First-principles data

| compound | system | functional | remark | result |
|---|---|---|---|---|
| α-cristobalite SiO2(101) with 4.9 single silanols per nm² | reaction O-H* + GeMe4 → O-GeMe3* + CH4 (first ligand exchange), 1.63 nm² cell | HSE06-D3(BJ)//r2SCAN+rVV10 with a CCSD(T) cluster correction | not checked against measurements | adsorption energy before reaction (negative if bound) -0.51 eV; reaction energy (from the separated reactants to the separated products) -1.22 eV; reaction energy (from the separated reactants to the adsorbed products, before desorption) -1.38 eV; desorption energy of the gaseous product 0.17 eV |
| amorphous Ga₂O₃ | Ga atom (bonded to 5 O; 3.46 Å from the defect) at interstitial H (charge -1; as H on metal; nearest metals Ga at 1.5 Å, Ga at 2.3 Å, Ga at 3.0 Å, Ga at 3.4 Å and Ga at 3.5 Å) | r2SCAN | not checked against measurements; a learned potential made the glass; usually not the lowest form at this charge; includes a lasting rearrangement of the glass; without the cell's charged background, about 0.2 eV higher per unit of positive charge; with the core hole its sign may differ | initial-state Ga 1s binding-energy shift (relative to its element's mean in the defect-free film) 0.23 eV; initial-state Ga 1s binding-energy shift (relative to the same atom without the defect) 0.13 eV |